DFT results

At the harmonic transition-state theory on r2SCAN+rVV10//rev-vdW-DF2 level, the reaction SiH3CH3* → SiH2CH3* + H* on Si-terminated MnP-type RhSi(011) (axes b < a < c) precovered with 10.1 F per nm² (1.58 nm² cell) (remark: the same calculation in rev-vdW-DF2 missed its lab check on clean surfaces' barriers; the layer has a lower arrangement that the search missed; the surface itself rearranges; counts from the reactant's rearranged layer; may include a further rebuilding of the surface; the barrier may be too low, as DFT didn't follow the whole path; any barrier to entering the layer is left out) shows a log10 of the reaction probability per collision from the gas (300 °C, if the layer doesn't block it) of 0.0. At the RPBE ΔSCF on r2SCAN+rVV10 geometries level, a surface Pd atom (bonded to 9 Pd, and to O of the adsorbate; level with the adsorbate-free surface's top heavy atom; one of 3 alike) beside the adsorbed product of the step H2O → OH* + H* (H2O dissociates at a bond to H) on clean Pd(111) surface (areal coverage of 0.95 per square nanometer) (remark: the product may have lower forms) shows a core-level Pd 3d5/2 binding energy (from the Fermi level, calibrated to one measured line) of 334.94 eV and a core-level Pd 3d5/2 binding-energy shift (relative to the substrate's own line) of -0.14 eV. At the r2SCAN on HSE06 geometries level, Mg on Al's site next to Y on Al's site in α-Al2O3 in R-3c (charge +2, spin 3/2, about C1 symmetry, nucleus: O with 4 Al at 1.88 to 2.06 Å, 2.43 Å from the atom with the most spin) (remark: in a test radical the isotropic part was over 25% off the all-electron value) shows an isotropic ¹⁷O hyperfine coupling a of -11.1 MHz and an axial ¹⁷O hyperfine coupling b (A∥ = a + 2b) of -11.5 MHz. At the DFT-r2SCAN level, a substitutional Ge impurity at the Si site complexed with interstitial Na in quartz (silica) in No. 154 (total magnetic moment 0 μB for q = +1 and 1 μB for q = 0, metastable configuration at q = 0) (remark: one charge is never the lowest (negative U); from an extrapolated curve; such values missed their lab check) shows a relaxation energy (charge 0, from the geometry of charge +1) of 2.34 eV and a Huang Rhys factor (charge 0, from the geometry of charge +1) of 72. According to ωB97M-V/C-PCM//B3LYP-D4, the aqueous cleavage of the Ti-O bond of Ti(OSiH3)2(OH)-OSiH3 (a cluster model of a silicate of Ti) by H3PO4 (3 further explicit waters, etchant at 1 mol/L, a path on which the metal first binds the new group) (remark: this method missed its lab check; the change with temperature is unreliable; rough, as its top isn't a saddle; the metal has fewer neighbors than in many solids, so may react far more easily than its film; the metal may hold too few waters; ωB97M-V's barriers on metals are below measured ones; forms with a further bridge, which can be much lower, were left out) has a log10 of the Eyring rate per bond in s⁻¹ (80 °C, 1 mol/L of etchant) of 4.2 and a log10 of the Eyring rate per bond in s⁻¹ (160 °C, 1 mol/L of etchant) of 5.7. According to rev-vdW-DF2, the decomposition of chemisorbed or physisorbed CH3CH(CH2)CH3 to surface-bound CH3C(CH2)CH3 and H on Al/Ru-terminated RuAl(110) (remark: not checked against measurements) has a reaction energy (each species adsorbed separately) of -0.44 eV. According to DFT-r2SCAN, interstitial Sb in disilicon dinitride oxide in No. 36 (most stable configuration on the diffusion path) (remark: a rival form or path lies close; not checked against measurements) has a relaxation volume (charge -1, Fermi level at the valence band top) of 22.2 Å³ and a relaxation volume (charge -1, Fermi level at the conduction band bottom) of 11.6 Å³. At the r2SCAN with a full core hole level, an O atom (of a hydroxyl; neighbours Zn at 1.92 Å (which has 4 O), Zn at 2.07 Å (4 O), Zn at 2.09 Å (4 O); H at 0.997 Å; 1.0 Å from the defect) at interstitial H (charge +1; as a hydroxyl; nearest metals Zn at 2.3 Å, Zn at 2.4 Å, Zn at 2.5 Å, Zn at 2.7 Å and Zn at 3.0 Å) in amorphous gallium-zinc oxide (1:5 Ga:Zn) (remark: such values missed their lab check; a learned potential made the glass) shows a shift of the onset of the O K-edge absorption (relative to the same atom without the defect) of 1.93 eV and a shift of the centroid of the O K-edge absorption (relative to the same atom without the defect) of 1.22 eV. At the r2SCAN+rVV10 level, a C atom (in C13H17HfO; bonded to 3 H and C; 3.0 Å above the adsorbate-free surface's top heavy atom) of reacted Hf(MeCp)2Me(OMe) (split into C13H17HfO (on Mo and O) and CH3 (on Mo)) on Mo(110) with half a monolayer of O adsorbed at three-fold hollows in a (2×1) pattern (areal coverage of 0.55 per square nanometer) (remark: other products may be lower) shows a bond length C-H of 1.09 Å and a bond length C-C of 1.49 Å. At the ωB97M-V//ωB97X-D3(BJ) level, the gas-phase dissociation FeCp(SiH3)(CO)⁺ (rearranged) → Fe(SiH3)(CO)⁺ (rearranged) + Cp (remark: not checked against measurements; a ground state's spin is unsure; spin-contaminated) shows a dissociation energy at 0 K of 3.87 eV. According to r2SCAN on r2SCAN+rVV10 geometries, a surface As atom (bonded to 3 In, and to W of the adsorbate; 0.4 Å below the adsorbate-free surface's top heavy atom) beside the adsorbed product of the step WF6 → WF5* + F* on bare (110) face of InAs (areal coverage of 0.64 per square nanometer) (remark: the product may have lower forms; less sure, as electrons probably drifted into a level that the hole pulls down) has a Bader charge of As (with the core hole, counting its charge) of -0.80 e. At the TASK level, an oxygen vacancy (V_O) in the vicinity of the β-Ga2O3(-201)/amorphous SiO2 interface (site with 4 Ga nearest neighbours, 6.1 Å into β-Ga2O3 from interface 1) (remark: one site in one model; shallow levels aren't counted) shows a stable charge with the Fermi level at the VBM of β-Ga2O3 of 2 e and a stable charge with the Fermi level at the CBM of β-Ga2O3 of 0.00 e. At the rev-vdW-DF2 level, the reaction C2H2* → 2 CH* on Si/Ti-terminated C54-TiSi2(131) (axes a < b < c) shows a C-C distance in the transition state (breaking bond) of 2.20 Å, a magnitude of the transition state's imaginary frequency (rigid slab) of 310 cm-1, a net Bader charge on the adsorbate in the transition state of -2.70 e and a zero-point correction to the forward barrier of -0.12 eV. At the DFT-PBEsol level, the Σ3 (112)[1-10] symmetric tilt grain boundary in L1₂ Al3Sc with Mo at the Al site (0.61 solutes per nm² of boundary) (remark: not checked against measurements) shows a segregation energy from the same sort of site in bulk Al3Sc (negative if bound) (most stable site) of -0.62 eV. According to HSE06 on r2SCAN+rVV10 geometries, Pca2₁ ZrO2 ((011)-oriented layer strained biaxially by +3%, whole-crystal polarization flip by way of the tetragonal polymorph) (remark: not checked against measurements; the tetragonal structure is distorted) has a switching barrier of 33.2 meV per formula unit. At the PBEsol ΔSCF on r2SCAN geometries level, a substitutional Mg impurity at the B site complexed with a substitutional S impurity at the N site in boron nitride in No. 216 (charge 0, atom: S with 3 B at 1.78 Å and 1 Mg at 2.16 Å, part of the defect) (remark: such values missed their lab check, which had only other elements) shows a core-level S 2p binding-energy shift (relative to S on N's site at charge +1) of -1.76 eV.